At the r²SCAN+rVV10 level, La6Ge2Sb3Te (C2/m, no. 12) shows a N(EF) including spin-orbit coupling of 0.47 per eV per atom.
According to r²SCAN+rVV10, PaLaK2Se4 (P2/m, no. 10) has a N(EF) including spin-orbit coupling of 0.49 per eV per atom.
According to r2SCAN, Ra3YbNb2O9 (P-3m1) has a N(EF) including spin-orbit coupling of 0.45 per eV per atom.
At the r2SCAN level, SnRhCoZr (F-43m, no. 216) shows a N(EF) including spin-orbit coupling of 0.16 per eV per atom.
At the r2SCAN level, HfN (P6_3/mmc, no. 194) shows a N(EF) including spin-orbit coupling of 0.22 per eV per atom and a binding energy per atom relative to free atoms (SOC included) of 7.27 eV atom⁻¹. Experimentally, HfN (cubic, Fm-3m) has a cohesive energy of 7.57 eV per atom (atomization energy from thermochemical data at 298 K).
According to r2SCAN, ordered Hf0.5Ti2.5N2 (C2/m, no. 12) has a N(EF) including spin-orbit coupling of 0.51 per eV per atom and a binding energy per atom relative to free atoms (SOC included) of 6.44 eV atom⁻¹.
According to r2SCAN, SnZn5La6 (Cmmm, no. 65) has a N(EF) including spin-orbit coupling of 1.12 per eV per atom.
At the r2SCAN level, Sn4Pt3NiBa2 (P-4m2, no. 115) shows a N(EF) including spin-orbit coupling of 0.53 per eV per atom.
At the r2SCAN level, NpPtK2O6 (I4/mmm, no. 139) shows a N(EF) including spin-orbit coupling of 0.39 per eV per atom.
At the r2SCAN level, HfNi2Rh (P4/mmm) shows a N(EF) including spin-orbit coupling of 0.56 per eV per atom and a binding energy per atom relative to free atoms (SOC included) of 5.71 eV atom⁻¹.
At the r²SCAN+rVV10 level, Cu2Tl3Br2Cl5 (I4/mmm, no. 139) shows a N(EF) including spin-orbit coupling of 0.20 per eV per atom.
According to r2SCAN, Ba2NiPt3Sb4 (P-4m2) has a N(EF) including spin-orbit coupling of 0.57 per eV per atom.
At the r2SCAN level, Zn6AuNi (P4/mmm, no. 123) shows a N(EF) including spin-orbit coupling of 0.24 per eV per atom.
At the r2SCAN level, PaY2Li3S6 (C2/m, no. 12) shows a N(EF) including spin-orbit coupling of 0.42 per eV per atom.
At the r2SCAN level, PbPdEr (P-62m, no. 189) shows a N(EF) including spin-orbit coupling of 0.30 per eV per atom.
According to r2SCAN, AgAu5Zn6 (Immm) has a N(EF) including spin-orbit coupling of 0.22 per eV per atom.